DFT results

ordered Pb2BeS1.5Se1.5 in C2/m
functional: r2SCAN
electron band mass: 0.26 m_0

CH5NO2 in Pc, under an applied pressure of 2 GPa
functional: LDA
mean atomic volume: 7.2 Å³ per atom